Ba2SBr2 (space group R-3m, #166)
functional: DFT-LDA
VRH shear modulus G: 14.36 GPa
Hill Young's modulus E_H: 37.94 GPa
stiffness matrix element C11: 61.35 GPa
stiffness matrix element C12: 25.09 GPa
stiffness matrix element C13: 28.40 GPa

Ti2CoSb (space group P21/m), on the lattice of Zr2CoSb
functional: PET-OMat-S (machine-learned potential)
VRH shear modulus G: 30.34 GPa
Hill Young's modulus E_H: 75.48 GPa
polycrystalline Poisson's ratio ν (Hill average): 0.244
polycrystalline longitudinal sound velocity: 3.941 km/s
speed of sound (shear waves, polycrystal): 2.294 km/s
elastic-constant Debye temperature T_D: 279.6 K

CdPbSn2Se4 (space group Cmmm, #65)
functional: GGA-PBEsol
VRH shear modulus G: 24.40 GPa
Hill Young's modulus E_H: 64.29 GPa
polycrystalline Poisson's ratio ν (Hill average): 0.317
polycrystalline longitudinal sound velocity: 3.594 km/s
speed of sound (shear waves, polycrystal): 1.859 km/s
elastic-constant Debye temperature T_D: 210.1 K

Hg3MgTe4 (space group P-4m2, #115)
functional: GGA-PBEsol
VRH shear modulus G: 12.93 GPa
Hill Young's modulus E_H: 35.03 GPa
stiffness matrix element C11: 62.21 GPa
stiffness matrix element C12: 24.28 GPa
stiffness matrix element C13: 34.78 GPa
stiffness matrix element C33: 49.08 GPa

Mg2GeO4 (space group Cmc21, #36)
functional: rigid-ion Morse (force field)
VRH shear modulus G: 55.71 GPa
Hill Young's modulus E_H: 151.0 GPa
polycrystalline Poisson's ratio ν (Hill average): 0.356
polycrystalline longitudinal sound velocity: 7.380 km/s
speed of sound (shear waves, polycrystal): 3.494 km/s
elastic-constant Debye temperature T_D: 550.1 K
observed: Mg2GeO4 (olivine structure, Pnma): longitudinal speed of sound 7.31 km/s (polycrystal, bulk density 4.038 g/cm3), transverse speed of sound 4.22 km/s (polycrystal, bulk density 3.97 g/cm3); Mg2GeO4 (spinel, Fd-3m): shear modulus 110 GPa (single crystal, 298 K)

PdCo4Mn3 (space group P-4m2, #115)
functional: PET-OMat-S (machine-learned potential)
VRH shear modulus G: 78.75 GPa
Hill Young's modulus E_H: 201.2 GPa
stiffness matrix element C11: 204.7 GPa
stiffness matrix element C12: 131.0 GPa
stiffness matrix element C13: 108.7 GPa
stiffness matrix element C33: 251.0 GPa

IrAsTe (space group Pca21)
functional: PET-MAD-S 1.6 (machine-learned potential)
VRH shear modulus G: 80.11 GPa
Hill Young's modulus E_H: 200.3 GPa
polycrystalline Poisson's ratio ν (Hill average): 0.251
polycrystalline longitudinal sound velocity: 4.693 km/s
speed of sound (shear waves, polycrystal): 2.708 km/s
elastic-constant Debye temperature T_D: 329.7 K

AmBr2 (space group P21/c)
functional: GGA-PBEsol
VRH shear modulus G: 10.41 GPa
Hill Young's modulus E_H: 26.56 GPa
maximum atom-resolved spin moment: 6.528 μB
polycrystalline Poisson's ratio ν (Hill average): 0.276
polycrystalline longitudinal sound velocity: 2.146 km/s
speed of sound (shear waves, polycrystal): 1.193 km/s

Zr3HfCN3 (space group P4/mmm)
functional: PET-OMat-S (machine-learned potential)
VRH shear modulus G: 150.4 GPa
Hill Young's modulus E_H: 372.8 GPa
stiffness matrix element C11: 495.1 GPa
stiffness matrix element C12: 109.8 GPa
stiffness matrix element C13: 109.0 GPa
stiffness matrix element C33: 498.1 GPa

CuHSe (space group Ama2, #40)
functional: PET-OMAD-S (machine-learned potential)
VRH shear modulus G: 16.85 GPa
Hill Young's modulus E_H: 45.13 GPa
polycrystalline Poisson's ratio ν (Hill average): 0.339
polycrystalline longitudinal sound velocity: 3.520 km/s
speed of sound (shear waves, polycrystal): 1.736 km/s
elastic-constant Debye temperature T_D: 239.6 K

Zn2HgS2Te (space group Cm)
functional: Stillinger-Weber (force field)
VRH shear modulus G: 29.29 GPa
Hill Young's modulus E_H: 77.95 GPa
polycrystalline Poisson's ratio ν (Hill average): 0.331
polycrystalline longitudinal sound velocity: 4.411 km/s
speed of sound (shear waves, polycrystal): 2.219 km/s
elastic-constant Debye temperature T_D: 255.6 K

In2ZnY (space group P4/nmm, #129)
functional: PET-OMAD-S (machine-learned potential)
VRH shear modulus G: 26.50 GPa
Hill Young's modulus E_H: 69.04 GPa
stiffness matrix element C11: 108.1 GPa
stiffness matrix element C12: 50.87 GPa
stiffness matrix element C13: 33.58 GPa
stiffness matrix element C33: 82.78 GPa